Calculated properties

| formula | system | theory | remark | Zn 2p XPS binding-energy shift from the element's average in the defect-free film (mean over the 4 sites 3-fold coordinated by O) [eV] | Zn 2p XPS binding-energy shift from the element's average in the defect-free film (mean over the 10 sites 4-fold coordinated by O) [eV] |
|---|---|---|---|---|---|
| low-density a-InGaZnO4 model with ρ = 5.24 g·cm⁻³ | metal atom (of those within 4 Å) whose 1s level changes most at interstitial H (charge +1) | HSE06 ΔSCF on r2SCAN geometries | not checked against measurements; a learned potential made the glass; without the cell's charged background, about 0.2 eV higher per unit of positive charge; some sites include a lasting rearrangement of the glass | 0.63 | 0.29 |